Simulation summary

Task: estimate the HSE06 result for DyAs in Fm-3m.
Answer: lattice constant a 5.802 Å
Experimentally, it has a = 5.789 Å (NaCl structure).